First-principles data

r2SCAN run on rhombohedral MnP2FeO6 (space group R3, No. 146) finished: largest spin moment on one atom = 4.494 μB